Computed values

We ran MACE-MPA-0 (machine-learned potential) on tetragonal BaAl2ZrO6 in I-42m (remark: without LO-TO splitting) and found that its highest-frequency Γ mode without LO–TO splitting is 667 cm^-1.

When tetragonal Sc2MnAgC in P4/mmm is calculated with PET-OMat-S (machine-learned potential) (remark: not the ground state; without LO-TO splitting), the highest-frequency Γ mode without LO–TO splitting is 700 cm^-1.